First-principles data

crystal; functional; swelling on filling with Li [%]; mean voltage on filling with Li [V]; mean binding energy of Li in the voids [eV per atom]; Li atoms taken up per formula unit; energy above rivals once filled with Li [meV per atom]
zircon-type LuCrO4; r2SCAN+U; 6.1; 2.75; 2.75; 1; 102